Computed values

TASK run on hexagonal Ti6SnSb2 in P-62m, hexagonal finished: D(E) averaged from about 0.2 eV below to about 0.2 eV above E_F = 0.531 states/eV per atom